Computed values

a pair of neutral Ge and Se atoms in vacuum (b = 0 trajectory on the lowest electronic state found, as a function of relative translational energy) was studied in scalar-relativistic PBE0 (remark: not checked against measurements), where its distance of closest approach (at 1 eV) equals 1.644 Å, its distance of closest approach (at 3 eV) equals 1.592 Å, its distance of closest approach (at 10 eV) equals 1.470 Å, its distance of closest approach (at 30 eV) equals 1.285 Å, its distance of closest approach (at 100 eV) equals 1.030 Å and its distance of closest approach (at 300 eV) equals 0.808 Å. Within ωB97X-D3(BJ), gaseous ZrEt⁺ (triplet, rearranged, cation of: ethylzirconium) is found to have a zero-point energy of 1.707 eV, a lowest harmonic wavenumber of 99 cm-1 and a highest harmonic wavenumber of 3197 cm-1. An O atom (in ClMoO2; bonded to Mo) of the adsorbed product of the step O-H* + MoO2Cl2 → O-MoO2Cl* + HCl on hydroxylated monoclinic HfO2(001), with 7.6 bridging OH per nm² (coverage 0.95 per nm²) was studied in r²SCAN on r²SCAN+rVV10 geometries (remark: the product may have lower forms), where its Bader charge of O (ground state) equals -0.78 e, its Bader charge of O (with the core hole, counting its charge) equals -0.51 e and its adsorbate's gain of Bader electrons with the core hole (which overstates the charge transfer) equals 0.41. CH3C(CH2)OH adsorbed on Ru/Si-terminated CsCl-type RuSi(110) was studied in r²SCAN+rVV10//rev-vdW-DF2 (remark: the same calculation in rev-vdW-DF2 missed its lab check on binding energies), where its harmonic free energy of adsorption at 10 Pa (200 °C) equals 0.24 eV, its harmonic free energy of adsorption at 10 Pa (300 °C) equals 0.50 eV and its harmonic free energy of adsorption at 10 Pa (400 °C) equals 0.75 eV. Within PBEsol ΔSCF on r²SCAN+rVV10 geometries, a Cl atom (in Cl2HHfO; bonded to Hf) of the adsorbed product of the step O-HfCl3* + H2O → O-HfCl2(OH)* + HCl (earlier: HfCl4 binds at O-H and loses Cl as HCl) on hydroxylated m-ZrO₂(1̄11) at a bridging OH coverage of 4.5 nm⁻² (adsorbate coverage of 0.75 per nm²) (remark: not checked against measurements; the product may have lower forms) is found to have a core-level Cl 2p3/2 binding-energy shift (relative to Cl bonded to Hf in gaseous HfCl4) of -2.99 eV. Within r²SCAN+rVV10, amorphous La2Hf2O7 (remark: a learned potential made the glass) is found to have a density of 7.73 g/cm³. A silicon self-interstitial in β-Si₃N₄ (most favourable atomic arrangement for each defect charge) was studied in DD-r²SCAN (remark: the supercell may bias an open shell's anisotropy; not checked against measurements), where its lowest principal value of the elastic dipole (positive if it expands the crystal) (charge +1, Fermi level at the valence band top) equals -0.4 eV, its middle principal value of the elastic dipole (positive if it expands the crystal) (charge +1, Fermi level at the valence band top) equals 10.9 eV and its highest principal value of the elastic dipole (positive if it expands the crystal) (charge +1, Fermi level at the valence band top) equals 10.9 eV. SiMe3F adsorbed on Ru(0001), with a quarter layer of O in hcp hollows (2×2) (molecular adsorption, coverage 0.99 nm⁻²) was studied in r²SCAN+rVV10 (remark: not checked against measurements), where its adsorption energy (negative if bound) equals -0.87 eV. Within HSE06 hybrid DFT, an O vacancy near the interface of amorphous Al2O3 on amorphous InGaZn4O7 (1.0 Å into the amorphous InGaZn4O7 from interface 1, at a site bonded to 1 Al + 2 Ga + 1 Zn) (remark: one site in one model) is found to have a net spin moment (charge state 0) of 0.00 μB and a shortest distance across the vacancy, Al-Ga (charge state 0) of 3.02 Å. hydrogen interstitial defect in a-In-Ga-O, In/Ga = 3/1 (two H–In bonds (1.82 Å, 1.86 Å), first O neighbour of H at 2.49 Å, defect in the -1 charge state) was studied in r2SCAN meta-GGA (remark: a learned potential made the glass; this method's wavenumbers just missed their lab check), where its highest harmonic wavenumber of H equals 1768 cm-1 and its Bader charge of H equals -0.42 e. Within PBE0-D3(BJ), the gas-phase reaction [Sc(OiPr)3]2 → 2 Sc(OiPr)3 (remark: not checked against measurements) is found to have a dissociation enthalpy at 298 K of 280.3 kJ/mol and a reaction entropy at 298 K and 1 bar of 261 J/(mol K). Within r2SCAN meta-GGA, a Ga atom (bonded to 4 O; 3.69 Å from the defect) at an O vacancy holding one H (charge +1; as H on metal; the missing O was bonded to 3 In; nearest metals In at 2.0 Å, In at 2.1 Å, In at 2.5 Å, Ga at 3.2 Å and In at 3.5 Å) in amorphous InGaO_x (In/Ga = 1/1) (remark: such values missed their lab check; a learned potential made the glass) is found to have a quadrupole coupling C_Q of ⁷¹Ga of 21.0 MHz and a field-gradient asymmetry η of 0.28. Within DFT (PBEsol), wurtzite GaN:Ti with 12.5% cation-site substitution and 4.17% of cation sites vacant for charge compensation (stress-free, Ga₄₀Ti₆N₄₈ SQS supercell, one configuration) (remark: not checked against measurements) is found to have a lattice constant a of 3.200 Å and a lattice constant c of 5.176 Å. Within LAK with a full core hole on r²SCAN geometries, an O atom (of a hydroxyl; neighbours In at 2.19 Å (which has 6 O), In at 2.20 Å (6 O); H at 0.983 Å; 0.98 Å from the defect) at interstitial H (charge +1; as a hydroxyl; nearest metals In at 2.4 Å, In at 2.8 Å, In at 2.8 Å, In at 2.9 Å and Ga at 3.0 Å) in amorphous indium gallium zinc oxide with an atomic ratio of In:Ga:Zn = 4:1:1 (remark: such values missed their lab check; a learned potential made the glass) is found to have a shift of the onset of the O K-edge absorption (relative to the same atom without the defect) of 2.01 eV and a shift of the centroid of the O K-edge absorption (relative to the same atom without the defect) of 0.92 eV. The reaction [C2H6N]* + Ru(EtCp)(dmpd) → dmpd* + [C2H6N]Ru(EtCp) (Ru(EtCp)(dmpd) = (2,4-dimethylpentadienyl)(ethylcyclopentadienyl)ruthenium) at a full inhibitor layer of bis(dimethylamino)dimethylsilane (bound by SiMe2(NMe2)2 → SiC4H12N* + C2H6N*; 1.1 per nm²) on TiN (100), bare (1.78 nm² supercell, gas pressure 10 Pa) was studied in transition-state theory on r²SCAN+rVV10 (remark: not checked against measurements; a higher saddle may lie on the way; a structure isn't fully relaxed; an upper limit; from a constrained structure, not a true saddle; the true top may be higher; with estimated vibrations), where its log10 of the reaction probability per collision (250 °C) equals -34.7. Within ωB97M(2)//PBE0-D3(BJ), the gas-phase reaction Ir(allyl)(CO)2 → Ir(CO)2 + allyl (remark: not checked against measurements; spin-orbit coupling is treated only roughly) is found to have a bond dissociation enthalpy at 298 K of 361.9 kJ/mol. A Ga atom (bonded to 4 O at 1.84 to 1.86 Å) in amorphous indium gallium zinc oxide with an atomic ratio of In:Ga:Zn = 2:2:1 (defect-free, melt-quenched sample 8) was studied in HSE06 on r²SCAN geometries (remark: such values missed their lab check; a learned potential made the glass), where its quadrupole coupling C_Q of ⁷¹Ga equals 14.2 MHz. A Zn atom (bonded to 4 O; 2.67 Å from the defect) at an O vacancy holding one H (charge -1; as H on metal; the missing O was bonded to 1 In, 1 Ga and 1 Zn; nearest metals Zn at 1.5 Å, Ga at 1.6 Å, In at 2.4 Å, Ga at 3.1 Å and Zn at 3.3 Å) in amorphous In-Ga-Zn oxide (In:Ga:Zn = 1:3:2) was studied in r2SCAN meta-GGA (remark: not checked against measurements; a learned potential made the glass; the structure isn't a minimum in HSE06; metals trap two of the electrons, and in HSE06 such forms are almost never as stable as charge +1; without the cell's charged background, about 0.2 eV higher per unit of positive charge; with the core hole its sign may differ), where its initial-state Zn 1s binding-energy shift (relative to its element's mean in the defect-free film) equals 0.16 eV and its initial-state Zn 1s binding-energy shift (relative to the same atom without the defect) equals 0.12 eV. A germanium–hydrogen defect pair (Ge(Si)–Hᵢ) in diamond cubic Si (charge 0, spin 1/2, about C3v symmetry, nucleus: Ge with 1 H at 1.71 Å and 3 Si at 2.36 Å, part of the defect and with the most spin) was studied in DD-PBE0 on HSE06 geometries (remark: this charge is never the stable one; probably depends on the cell's size), where its net spin on the atom (in its Voronoi cell) equals 0.140 electrons. the reaction chain-C6* → 2 CCC* on Al-terminated γ-TiAl(110) (chain-C6: a chain of bare carbon atoms) was studied in harmonic transition-state theory on r²SCAN+rVV10//rev-vdW-DF2 (remark: the same calculation in rev-vdW-DF2 missed its lab check on barriers; the slab's lower magnetic state isn't used), where its log10 of the forward rate constant in s⁻¹ (200 °C) equals -1.3, its log10 of the forward rate constant in s⁻¹ (300 °C) equals 1.4, its log10 of the forward rate constant in s⁻¹ (400 °C) equals 3.2 and its log10 of the backward rate constant in s⁻¹ (300 °C, per site at unit coverages) equals -5.4. Within HSE06 on r²SCAN geometries, an O atom (neighbours Zn at 1.94 Å (which has 3 O), Zn at 2.01 Å (5 O), Zn at 2.01 Å (4 O), Zn at 2.06 Å (4 O); 2.79 Å from the defect) at an O vacancy (charge +1; the missing O was bonded to 4 Zn; nearest metals Zn at 1.8 Å, Zn at 1.9 Å, Zn at 2.4 Å, Zn at 3.0 Å and Zn at 3.1 Å) in amorphous Ga-Zn oxide (Ga:Zn = 1:5) (remark: a learned potential made the glass; this form is never the stable one in HSE06) is found to have a net s spin on the atom (in its PAW sphere) of 0.005 electrons and a net p spin on the atom (in its PAW sphere) of 0.043 electrons. gaseous [Y(OMe)3]2 was studied in PBE0-D3(BJ), where its dipole moment equals 0.03 D, its HOMO energy equals -7.14 eV, its calculated HOMO-LUMO gap equals 6.22 eV, its zero-point energy equals 647.8 kJ/mol, its standard entropy at 298 K equals 762 J/(mol K) and its harmonic wavenumber of the strongest infrared band equals 1197 cm-1. Within rev-vdW-DF2, an ordered monolayer of the amine C8H19N (R-NH2 → RNH2*, R = octyl) on bare (0001) surface of α-Al₂O₃ (2.56 molecules/nm², 1 per cell) (remark: this kind of calculation missed its lab check; such changes were mostly too negative) is found to have a change in work function on coating (the step in the vacuum level, with no band bending) of -1.83 eV. the gas-phase reaction MoF6 + Si(CH3)(OSiH3)3 → Mo(CH3)F5 + SiF(OSiH3)3 (second reactant: a molecular model of a methyl; surface modeled: a low-k organosilicate) was studied in PW6B95-D3(BJ)//ωB97X-D3(BJ) (remark: not checked against measurements), where its reaction enthalpy at 298 K equals -27.2 kJ/mol.